Calculated properties

tetragonal Sc4Ge2N [I4/mmm, No. 139], S_N defect, 1 in every 5 substituted; optB88-vdW; density of states within about 0.4 eV of the Fermi level 0.665 states/eV per atom